| Formula | Space group | System | Method | ΔEf [eV atom⁻¹] | measured |
|---|---|---|---|---|---|
| FeTi2NbO8 | Amm2, #38 | - | r2SCAN+U | -2.87 | - |
| CaTiO3 | R-3c | - | HSE06 | -3.26 | CaTiO3 (Pnma): formation enthalpy -1660.6 kJ/mol (298 K) |
| SrO2 | Pa-3, #205 | - | r2SCAN+rVV10 | -2.04 | SrO2 (I4/mmm): formation enthalpy -633.4 kJ/mol (298 K) |
| Ba4Ru2O9 | P6_3/mmc, #194 | - | r2SCAN | -2.27 | - |
| HgAlSbTe | R3m | - | r2SCAN+rVV10 | -0.22 | - |
| TlAuS | C2/m, #12 | - | r2SCAN | -0.32 | - |
| Si2(CN2)N2 | Aea2, #41 | - | r2SCAN+rVV10 | -0.80 | - |
| Y4C3 | I-43d | - | r2SCAN | -0.39 | - |
| LiScMo3O8 | P6_3mc, #186 | - | r2SCAN+U | -2.36 | - |
| Fe5Co5Al6Si4 | I-4, #82 | - | PBEsol | -0.60 | - |
| RaNiO(O2) | Cmc2_1, #36 | NM calculation | r2SCAN+U | -1.42 | - |
| Cs5OsTa4OF29 | P1, #1 | - | r2SCAN+rVV10 | -3.29 | - |
| Ac2Sn2O7 | Fd-3m, #227 | - | r2SCAN | -2.76 | - |
| Cu3Al2 | P-3m1 | - | r2SCAN | -0.15 | Cu3Al2 (phase not stated): formation enthalpy -26.2 kcal/mol (298 K) |
| Li3CaMg2C3P3 | P-3m1, #164 | - | PBEsol | -0.59 | - |
| Cs4RbSiBiAs2 | P2_1/m, #11 | - | r2SCAN | -0.54 | - |